[PBEsol] Nb2Mn3Be [R-3m], (01-12) surface, no spin: specific surface energy = 3.17 J/m2
[r2SCAN] C3 Sc4(332) surface [#220] (remark: may be polar): specific surface energy = 2.10 J/m2
[r2SCAN] chalcopyrite ZnGeSb2(116) surface [#122]: specific surface energy = 0.57 J/m2
[r2SCAN] Ga1 Nb4 S8(100) surface [#216]: specific surface energy = 0.40 J/m2
[r2SCAN] tetragonal Heusler Rh2FeSb(213) surface: specific surface energy = 1.31 J/m2
[r2SCAN] lithium tetrahydridoborate (LiBH4) [#86], (130) facet: specific surface energy = 0.15 J/m2
[r2SCAN] As9 Ga6 Li1(100) surface [#216]: specific surface energy = 0.55 J/m2
[r2SCAN] manganese diantimonide (MnSb2) [#205], (302) facet: specific surface energy = 0.68 J/m2
[r2SCAN] V9In2Bi [P-3c1], (0001) surface: specific surface energy = 1.94 J/m2
[r2SCAN] Mn2 O5 V1(10-1) surface [#15]: specific surface energy = 0.79 J/m2
[r2SCAN+rVV10] S [R-3], (02-21) surface: specific surface energy = 0.18 J/m2
[r2SCAN] Ba1 Ca1 Si1(11-20) surface [#189]: specific surface energy = 0.65 J/m2